Computed values

amorphous InGaZnO4, O atom (bonded to 2 In, 1 Ga and 1 Zn; 3.08 Å from the defect) at an O vacancy holding two H (charge +2; as one H on metal and a hydroxyl; the missing O was bonded to 3 In and 1 Zn; nearest metals In at 2.0 Å, In at 2.3 Å, In at 2.4 Å, Zn at 2.4 Å and Zn at 3.0 Å); r2SCAN (remark: not checked against measurements; a learned potential made the glass; without the cell's charged background, about 0.2 eV higher per unit of positive charge; with the core hole its sign may differ); O 1s XPS binding energy shift (initial-state approximation) referenced to the mean of all O sites in the defect-free film: 0.37 eV; initial-state O 1s core-level shift (CLS) from the same atom's binding energy in the pristine structure: 0.14 eV